Formula, Symmetry, System, Theory, Remark, Result, expt.
geikielite (MgTiO3), R-3, -, r2SCAN meta-GGA, -, ΔE_f -3.26 eV/atom, formation enthalpy = -1576.2 kJ/mol
MgCdSeS, "P3m1, #156", -, G0W0 with spin-orbit coupling, -, calculated band gap 2.83 eV, -
NiAs2O6, "P-31m, #162", -, r2SCAN+U, -, "phonon mean free path at 50% cumulative lattice thermal conductivity at 300 K (BTE, r2SCAN+U) 59.6 nm; Γ_4ph/Γ_total of heat-carrying phonons at 300 K (r2SCAN+U, BTE) 4.1 %", -
YHfF7, "P2_1, #4", -, r2SCAN0, -, ΔE_f -4.37 eV/atom, -
chalcopyrite silver aluminum telluride, -, "temperature: 600, bands: hse06, carriers: electrons, doping: 19", strained cells' stresses (r2SCAN), -, longitudinal modulus used as AMSET input 70 GPa, -
Cu2HgIn2S5, "Cm, #8", -, HSE06 hybrid DFT, -, calculated direct band gap 0.80 eV; calculated SOC-corrected band gap 0.79 eV; calculated density 5.32 g/cm3; decomposition energy (negative if stable) 10 meV atom⁻¹, -
Ba3Tm4O9, "R32, #155", -, DD-r2SCANH, 4f levels left out, calculated band gap 5.84 eV, -
Th3IrSe2, "Immm, #71", spin-orbit: if heavy, "Eliashberg theory (on r2SCAN's linear response, with PBEsol's spin-orbit correction)", -, "r2SCAN superconducting transition temperature from isotropic Eliashberg theory including any spin-orbit correction 0.0 K; anisotropic Eliashberg T_c (r2SCAN, with any spin-orbit correction) 0.0 K; total EPC strength 0.34; logarithmic average phonon frequency ω_log 9.9 meV; r2SCAN electronic specific heat coefficient γ, including any spin-orbit correction 12.85 mJ/(mol K²); λ × mean-squared phonon energy from r2SCAN (SOC correction included, if any) 45 meV²", -
Rh2FeSn, "I4/mmm, #139", -, "r2SCAN+DMFT at 600 K with a fixed double counting, paramagnetic, with an assumed rate for phonons", -, DMFT resistivity at 600 K 121 uOhm cm; paramagnetic DMFT Seebeck coefficient at 600 K 2 μV/K, -
Ho2MnSi2, "C2/m, #12", -, "Meep, on r2SCAN", -, wire-grid polarizer extinction ratio at 365 nm 27.1 dB; transmission of the wire grid at 365 nm 65 %, -
BeCdSn2As4, I-42m, "temperature: 300, mass of: Cd, mass: 200.6", "Boltzmann equation in r2SCAN+rVV10, with Cd's mass set to 200.6", -, "directionally averaged κ_L at 300 K from the r2SCAN phonon BTE with one element's mass altered 10.58 W/mK; lattice thermal conductivity along the most conductive direction at 300 K (BTE, r2SCAN, atomic mass of one element changed) 11.53 W/mK; smallest principal component of the lattice thermal conductivity tensor at 300 K from the Boltzmann transport equation with r²SCAN and a modified mass for one element 8.66 W/mK; ratio of κ_ph along the most conductive direction to that along the least conductive at 300 K with one element assigned a different mass (Boltzmann transport, r²SCAN meta-GGA) 1.33; κ_lat (avg., isotopically pure, 300 K, r2SCAN-BTE, mass of one element modified) 11.02 W/mK; mean fractional linewidth ⟨Γ/ω⟩ at T = 300 K from the phonon BTE (r2SCAN, one element assigned a different mass) 0.66 %", -
Na7Cd2(11-20), "P-3m1, #164", -, r2SCAN+rVV10, -, E_surf 0.33 J/m², -